Q: What does DFT-r2SCAN give for NbTa4Ti3Gd4Ca3NaO28 (P2/m)?
A: The volume is 12.5 Å³/atom.

Q: What does r2SCAN+rVV10 give for SnMgTe2 (P4/mmm)?
A: The magnetic moment is 0.00 μB/atom.

Task: estimate the DFT-r2SCAN result for SnPTe3 (R-3).
Answer: formation energy -0.04 eV/atom

Task: estimate the r2SCAN+D4 result for vulcanite CuTe.
Answer: bulk modulus 27 GPa